DFT results

We ran MGGAC on TaNbZn4Tl2 [P4/mmm, no. 123] (1/1 superlattice) and found that its n(193 nm) is 1.313 and its k (193 nm) is 3.221.